With DFT (r2SCAN), we obtain for the (10-1) surface of Na3BiO4 (P2/c) a surface energy γ of 0.6 J/m2.
Calculations on the (11-20) facet of Mn2Fe2GaGe (P3m1) with DFT (r2SCAN) yield a surface energy γ of 1.5 J/m2.